Calculated properties

| compound | symmetry | case | method | atomic volume [Å³ per atom] |
|---|---|---|---|---|
| BaLaFeNbO6 | I-4 | - | DFT (r2SCAN) | 13 |
| tetragonal AgCd₅ | I4/mcm | - | DFT (PBEsol) | 21 |
| alpha-ThSi2-type LaSi2 | I41/amd | - | DFT-LDA | 21 |
| cubic CuAg₇ | Fm3̄m | +2% biaxial strain in the (100) plane | GFN1-xTB (tight binding) | 19 |